Calculated properties

Calculations on Ag substituting for Ti in Ti2GaN in P63/mmc (1 in 16) with BEEF-vdW yield a mean density of states in a window of roughly ±0.4 eV centred on EF of 0.423 states/eV per atom.
Calculations on K2TlPO4 in Imm2 with DFT-r2SCAN (remark: doubtful) yield a direction-averaged hole mass mh (harmonic mean) of 1.351 m_0.